Computed values

Calculations on zinc-blende AlSb with HSEsol yield a calculated bandgap of 1.7 eV. In the lab, AlSb (F-43m) shows a band gap of 1.6 eV (zincblende, 0 K).

With HSE12s, we obtain for ordered PdGe$_{0.4}$Si$_{0.6}$ (space group P4/mmm) a calculated bandgap of 0.0 eV.

Calculations on Mg$_2$Zn$_3$Se$_3$TeS (space group Cm) with HSE06 yield a calculated bandgap of 2.1 eV.

With r²SCANh, we obtain for 3R-InSe a calculated bandgap of 1.2 eV. When InSe (R3m) is measured, the band gap is 1.32 eV (rhombohedral, indirect).

Calculations on R-Nb$_2$O$_5$ (space group C2/m) (-1% uniaxial strain along [001]) with HSE06 yield a calculated bandgap of 3.7 eV. Experiment gives unstrained Nb2O5 (U3O8 type) a band gap of 3.3 eV.

With vdW-DF-cx, we obtain for HfSnSe$_4$ (space group P$\bar{3}$m1) (2 + 2 superlattice) a calculated bandgap of 0.5 eV.

With optB88-vdW, we obtain for AlPO$_4$ (space group P2$_1$) (-2.4% biaxial strain in the (001) plane) a calculated bandgap of 5.5 eV. In experiments on unstrained AlPO4 (phase not stated), the optical gap is 8.1 eV.

Calculations on AlPSiSe (space group P3m1) with LDA yield a calculated bandgap of 0.7 eV.